Calculated properties

HSE run on silicon-I, V_{Si}-Bi_{Si} associate, in its lowest form at each charge (remark: the spin is unsure) finished: (+1/0) defect level above the top of the valence band = 0.19 eV, d(E_T − E_V)/dp, +1/0 level = -4 meV/GPa, shift per unit pressure of the (+1/0) trap depth measured from the conduction band edge, E_C − E_T = -14 meV/GPa
HSE06 on r²SCAN geometries run on amorphous phase of In-Ga-Zn-O with 2:1:3 cation stoichiometry, nearest metal to an H on metal at an O vacancy holding one H (charge +1) (remark: such values missed their lab check, which had only other elements; a learned potential made the glass; some sites include a lasting rearrangement of the glass) finished: absolute value of C_Q(¹¹⁵In), averaged over 7 In-occupied sites = 232 MHz, smallest ¹¹⁵In NMR quadrupolar coupling magnitude C_Q among 7 sites where the atom in question is indium = 107 MHz, largest absolute ¹¹⁵In quadrupole coupling constant C_Q among 7 sites where the atom is In = 434 MHz, spread (1 s.d.) in the absolute value of the nuclear quadrupole coupling constant C_Q of ¹¹⁵In among 7 sites where the atom is indium = 105 MHz, mean ¹¹⁵In abs(C_Q), 4 sites bonded to 4 O and 1 H = 295 MHz, mean ¹¹⁵In abs(C_Q), 3 sites bonded to 5 O and 1 H = 148 MHz
r²SCAN ΔSCF on r²SCAN+rVV10 geometries run on surface-hydroxylated m-HfO2(001) (7.6 OH_br/nm²), C atom (in C7H12HfNO; bonded to 3 H and N; one of 2 alike) of the adsorbed product of the step O-Hf(C5H5)(NMe2)2* + H2O → O-Hf(C5H5)(NMe2)(OH)* + HNMe2 (earlier: HfCp(NMe2)3 binds at O-H and loses NMe2 as HNMe2), coverage 0.95 per nm² (remark: not checked against measurements; the product may have lower forms) finished: BE(C 1s) − BE(C 1s of C bound to 3 H and one N in gas-phase HfCp(NMe2)3) = -0.38 eV, C 1s core-electron binding-energy shift excluding final-state screening, relative to C coordinated by 3 H and N in gas-phase HfCp(NMe₂)₃ = 0.63 eV, ΔBE_final(C 1s) (screening term, vs C bonded to 3 H and N in gas-phase HfCp(NMe2)3) = -1.01 eV
r²SCAN+rVV10//rev-vdW-DF2 run on dissociation of adsorbed SiI3OCH3 into adsorbed SiI2OCH3 and I on the O-covered, Si-terminated NbSi2(10-12) surface (11.7 O nm⁻²), 1.53 nm² cell (remark: the same calculation in rev-vdW-DF2 missed its lab check on clean surfaces' barriers; the surface itself rearranges; the layer rearranges into a lower form than its reference; the layer rearranges into a higher form than its reference, and a lower one may exist; the layer has a lower arrangement that the search missed; may include a further rebuilding of the surface) finished: reverse activation barrier from the separately adsorbed products = 2.32 eV
LAK on r²SCAN geometries run on amorphous phase of In-Ga-Zn-O with 10:1:1 cation stoichiometry, O atom (neighbours Ga at 1.90 Å (which has 4 O), Zn at 2.03 Å (5 O), In at 2.20 Å (3 O), In at 2.29 Å (5 O); 4.51 Å from the defect) at an O vacancy holding one H (charge 0; as H on metal; the missing O was bonded to 3 In and 1 Ga; nearest metals Ga at 1.8 Å, In at 2.3 Å, In at 2.5 Å, In at 2.8 Å and In at 3.5 Å) (remark: a learned potential made the glass; it may ionize in a larger cell; this form is never the stable one in HSE06) finished: s-like net spin within the atom's PAW radius = 0.005 electrons, p component of the local spin magnetization in the PAW sphere = 0.054 electrons
r²SCAN+rVV10 run on monolayer α-In2Se3-type In2SSe2 whose planes run S, In, Se, In, Se from the bottom, the polar form is the one with its fourfold metal below, uniform polarization reversal at fixed lattice, starting with the fourfold metal below and sixfold above, s is the path length over all atoms (remark: not checked against measurements) finished: height of the middle anion above the metals' mean at s = 4.97 Å = -0.40 Å
transition-state theory on ωB97M-V//r²SCAN+rVV10 run on hydroxylated hexagonal La2O3(0001), with 10.0 OH per nm², reaction O-H* + Zr(NEtMe)4 → O-Zr(NEtMe)3* + HNEtMe (first ligand exchange), 1.20 nm² cell (remark: r2SCAN+rVV10 missed its lab check on barriers; crowded by its periodic images) finished: common logarithm of the rate constant in s⁻¹ for the adsorbed reactant to cross the barrier at 100 °C = 9.5, common logarithm of the rate constant in s⁻¹ for the adsorbed reactant to cross the barrier at 200 °C = 10.2, common logarithm of the rate constant in s⁻¹ for the adsorbed reactant to cross the barrier at 300 °C = 10.6, common logarithm of the rate constant in s⁻¹ for the adsorbed reactant to cross the barrier at 400 °C = 11.0
PBEsol on r²SCAN geometries run on HfB2 in P6/mmm, Ag migration by the vacancy mechanism, on Hf's site, paired with a vacancy of Hf (remark: not checked against measurements; may not be converged with the cell's size) finished: solute–vacancy binding energy (positive = attractive) = -0.04 eV
r²SCAN run on amorphous Ga-Zn-O with Ga:Zn = 1:5, O atom (bonded to 4 Zn; 2.91 Å from the defect) at interstitial H (charge +1; as a hydroxyl; nearest metals Zn at 2.5 Å, Zn at 2.6 Å, Zn at 2.6 Å, Zn at 2.7 Å and Zn at 2.7 Å) (remark: not checked against measurements; a learned potential made the glass; includes a lasting rearrangement of the glass; without the cell's charged background, about 0.2 eV higher per unit of positive charge; with the core hole its sign may differ) finished: initial-state O 1s binding energy relative to the average for oxygen in the defect-free film = 0.29 eV, initial-state chemical shift of the O 1s XPS binding energy from the same atom's defect-free value = 0.32 eV
GGA-PBEsol run on β-Si3N4(0001) with NH2 and NH coverages of 6.0 and 6.0 nm⁻², band of the symmetric Si-C stretch of CH3 bonded to Si (mixed with the symmetric Si-N stretch of NH bonded to two Si; 2 modes per cell) at the reacting site after the step N-H* + SiMe3(NMe2) → N-SiMe2(NMe2)* + CH4, 1.5 nm² cell (remark: such values missed their lab check in r2SCAN+rVV10; the product may have lower forms) finished: ω_harm (intensity-weighted mean) = 674 cm-1
TASK run on near-interface V_Si in the pseudomorphic Si/Si0.75Ge0.25(001) heterostructure, 7.6 Å into the Si0.75Ge0.25 from interface 1, at a site bonded to 1 Ge + 3 Si (remark: one site in one model; a broken-symmetry spin state; the same calculation in HSE06 missed its lab check) finished: defect effective U parameter centered on charge state +1 = 0.11 eV, defect effective U parameter centered on charge state 0 = 0.54 eV, defect effective U parameter centered on charge state -1 = 0.26 eV
r²SCAN molecular dynamics run on boron nitride in F-43m, struck B lattice atom, bonded to 4 N, 184-atom cell at 0 K, kicked about 3° off [110], 38° from pointing at a bonded neighbour, on a line that passes 0.1 Å from the B atom 2.5 Å ahead (remark: not checked against measurements) finished: stored energy of the relaxed damage for a recoil energy of 27.1 eV = 14.17 eV, stored energy of the relaxed damage for a recoil energy of 32.6 eV = 14.17 eV, stored energy of the relaxed damage for a recoil energy of 88.7 eV = 14.63 eV
r²SCAN+rVV10 with HSE06 band edges + a hydrogenic model with r²SCAN's band mass run on indium antimonide-I, point defect I_{Sb}, in the growth that favours it most, with chemical potentials relative to the elements of -1.06 eV for I and -0.41 eV for Sb (remark: an unsure finite-size correction; not checked against measurements) finished: defect formation energy ΔH_D,q (q = +1, E_F = E_V) = 0.72 eV, defect formation energy ΔH_D,q (q = 0, E_F = E_V) = 1.08 eV
PBE0-D3(BJ)//ωB97X-D3(BJ) run on protolytic elimination of HCl from VOCl3 + CH3OH to form VO(CH3O)Cl2 in the gas phase (remark: the same calculation in ωB97M-V missed its lab check on transition metals' reaction enthalpies) finished: ΔH_r(T = 298 K) = -20.3 kJ/mol
ωB97M-V/C-PCM//B3LYP-D4 run on wet chemical oxidation of the Si-Si bond in silicon (cluster model SiH(SiH3)2-SiH3) by aqueous HO2⁻, 4 further explicit waters, etchant at 1 mol/L, multistep oxidation (remark: this method missed its lab check) finished: overall free-energy barrier ΔG‡ (25 °C, largest climb from the reactants or any earlier minimum) = 44.4 kJ/mol, log10 of the Eyring rate constant per bond (s⁻¹) at 25 °C and 1 M etchant = 5.0
a mean-field microkinetic model on optB88-vdW//rev-vdW-DF2 (worse than guessing on published processes) run on three-step Cp2Ni/O2/CH3OH thermal ALD process for Ni on a Ni(111) surface, doses: 10 Pa for 2 s then 100 Pa for 10 s then 100 Pa for 10 s, with 5 s purges (remark: this model missed its lab check; the model has no sink for the precursor's carbon, so any that stays limits growth; saturation is unsure, as dense layers rebuild the surface; self-limited growth) finished: net number of Ni atoms deposited per unit area per cycle at 300 °C = 1.7 atoms/nm², net number of Ni atoms deposited per unit area per cycle at 400 °C = 1.6 atoms/nm²
r²SCAN run on AuAl2 in Fm-3m, Pd on Au's site finished: q_Bader(Pd) = -3.83 e, magnetic moment on the Pd atom = 0 Bohr magnetons, V_rel = -2.5 Å^3, nearest Pd–Al separation = 2.55 Å
HISS run on vacant O site near the interface of (001)-oriented monoclinic ZrO2 on amorphous SiO2, 4.6 Å into the amorphous SiO2 from interface 2, at a site bonded to 2 Si (remark: one site in one model; shallow levels aren't counted) finished: stable charge state (E_F at VBM of monoclinic ZrO2) = 2 e, q_stable (E_F at CBM of m-ZrO2) = 0.00 e
DFT-LDA run on AlN in the NaCl (B1) structure containing 12.5% beryllium and 12.5% germanium on the metal sites, stress-free, one quasi-random Al36Be6Ge6N48 cell (remark: the same calculation in r2SCAN+rVV10 missed its lab check) finished: total energy relative to the wurtzite structure = 331.5 meV per formula unit
RPBE//rev-vdW-DF2 run on surface reaction N2H4(ads) → 2 NH2(ads) on Ir(211) with 1.6 preadsorbed Cp ligands per nm², 1.82 nm² cell finished: E_TS − E_IS, with the adsorbed reactant as initial state = 0.11 eV, reverse activation barrier from the separately adsorbed products = 2.62 eV
HSE run on 4H-silicon carbide, point defect Ir_{Si}, 4H polytype, charge -2, spin 3/2, on the hexagonal site of Si, about C3v symmetry, nucleus: C with 3 Si at 1.82 to 1.83 Å and 1 Ir at 2.06 Å, 2.06 Å from the atom with the most spin, mean of 3 alike finished: ¹³C Fermi contact term a = -0.62 MHz, ¹³C anisotropic hyperfine parameter b (A∥ = a + 2b) = 2.93 MHz, atomic spin population (Voronoi partitioning) = 0.172 electrons, spin-up minus spin-down s occupation in the atom's PAW sphere = 0.002 electrons, integrated p spin density inside the atomic PAW sphere = 0.063 electrons
B3LYP-D4/C-PCM run on first saddle point on the pathway for aqueous-phase Si–N cleavage by H3PO4 in a SiF3–NHSiH3 cluster representing silicon nitride, 1 further explicit water, etchant at 1 mol/L, associative path; at this point: Si-O forms finished: Si–N_LG distance (LG: leaving group) = 1.692 Å, absolute value of the imaginary frequency = 65 cm-1, Si···O distance for the bond being formed = 2.375 Å, angle between the forming bond and the leaving-group bond = 81 °
GGA-PBEsol run on Co at the coincidence interface between Ir(111) and bcc Ta(110), one solute atom per 0.77 nm², matched at 6:5 surface cells, rotated by 19.5°, Ta strained by 0.8% and -1.3% (remark: the same calculation in r2SCAN missed its lab check; an idealized interface, with no sites tried inside the Ta; the conductor would break within itself first) finished: solute-induced change in the work of separation per solute atom in the Rice-Wang model, solute on the Ta side after fracture (negative = embrittling) = 0.30 eV
LAK on r²SCAN geometries run on amorphous phase of In-Ga-Zn-O with 1:3:2 cation stoichiometry, In atom (bonded to 6 O at 2.07 to 2.34 Å), defect-free, quenched sample 6 (remark: such values missed their lab check, which had only other elements; a learned potential made the glass) finished: nuclear quadrupole interaction constant C_Q(¹¹⁵In) = 176 MHz